RPBE predicts that the fcc Ir Σ3(111)[1-10] symmetric tilt GB (coherent twin) with N solute (GB solute coverage = 1.3 atoms nm⁻²) (remark: the same calculation in r2SCAN missed its lab check) has a ΔE_seg of the lowest-energy segregation site vs. the most stable bulk Ir site (negative = favourable) of -0.07 eV.
PBEsol predicts that diffusion of Si along the coincidence interface between Ir(111) and Ti-terminated TiN(111) (16:13 supercell match, relative rotation 13.9°, with the strain (0.8% and 0.8%) applied to TiN) (remark: the same calculation in r2SCAN missed its lab check; an idealized interface; metastable, as the host can rebuild around the defect) has a segregation energy from the energetically most favorable site in bulk iridium (negative if exothermic) of -0.08 eV.